Simulation summary

rev-vdW-DF2//r2SCAN+rVV10 run on α-cristobalite SiO2(101) with 4.9 single silanols per nm², reaction O-SiI3* + H2O → O-SiI2(OH)* + HI (co-reactant's ligand exchange; following O-H* + SiI4 → O-SiI3* + HI; the grafted Si is bonded to one O of the surface), 1.63 nm² cell (remark: not checked against measurements) finished: adsorption energy before reaction (negative if bound) = -0.71 eV, reaction energy (from the separated reactants to the separated products) = -0.29 eV, reaction energy (from the separated reactants to the separated products, at the best site found) = -0.44 eV, reaction energy (from the separated reactants to the adsorbed products, before desorption) = -0.80 eV, desorption energy of the gaseous product = 0.51 eV